Calculated properties

SrBe2N2 in P4/mbm by hybrid DFT (HSE06) → theoretical energy band gap 1.9 eV